First-principles data

[r²SCAN+SOC] CuPt3Y2 in P63/mmc, #194: N(E) within ~0.4 eV of EF = 0.417 states/eV per atom
[DFT (r2SCAN)] Mo2CrIr5 in Amm2, neutral C interstitial, 32-atom cell: largest atomic shift in the host crystal = 0.162 angstrom
[r²SCAN+D3(BJ)+SOC] AgRu5Y6(001) slab in Immm, #71, slab thickness = 14.3 Å: N(E) within ~0.2 eV of EF = 0.733 states/eV per atom
[WC] AuPtSn2Sr, slab model of the (100) surface, ~9 Å thick, indexed on the ordered crystal's axes, outermost Sn replaced by Pb: work function = 3.59 eV
[r²SCAN+rVV10] La5CuBi3 in P63/mcm: N(E) within ~0.4 eV of EF = 1.014 states/eV per atom
[MVS] Cu2MgSe2 in R-3m, #166: CBM effective mass = 0.14 m_0
[DFT-PBEsol] InO4Ru, slab model of the (001) surface, ~8 Å thick, indexed on the ordered crystal's axes (remark: not the ground state): lattice constant a = 4.692 angstrom, cell length b = 5.715 angstrom, mean nearest-neighbour distance = 1.902 angstrom, geometric thickness (center to center of the outermost atoms) = 6.918 angstrom
[LDA+U] Ba2MnO6Zr in Fm-3m, #225 (remark: not the ground state): maximum local spin moment = 2.913 μ_B
[DFT-PBEsol] AlMg4Sn in P4/mmm, #123 (remark: without LO-TO splitting): highest optical phonon frequency at Γ = 274 cm^-1
[EV93] Al2Cu4MnZn in P4/mmm, #123, neutral manganese antisite on the aluminum site (next to 8 Cu and 4 Zn), calculated in a cell of 32 atoms: N(E) within ~0.4 eV of EF = 0.425 states/eV per atom, spin polarization P close to the Fermi level = -27.22 %, M_tot per cell = 16.76 μ_B, maximum local spin moment = 3.550 μ_B
[DFT-PBEsol] Ag15InSn4 in P4/mmm, #123, neutral oxygen interstitial, calculated in a cell of 40 atoms: N(E) within ~0.4 eV of EF = 0.315 states/eV per atom
[DFT (r2SCAN)] BiTi3 in Pm-3n, #223, substitutional magnesium impurity at the bismuth site, on 1 of 8 sublattice sites: N(E) within ~0.4 eV of EF = 1.444 states/eV per atom